At the PBE+D3 level, tetragonal BaCuSe4Sn in I4mm (remark: doubtful: it includes the strain energy of another functional's geometry) shows a ΔEf of -0.50 eV per atom.
According to MACE-MPA-0 (machine-learned potential), Ga2Al2PSb3 in P-4m2 has a ΔEf of -0.20 eV per atom.
According to PBEsol, InAlO3 in P63/mmc has a ΔEf of -2.38 eV per atom.
According to PBEsol, MgFeO2 in R-3m has a ΔEf of -1.81 eV per atom.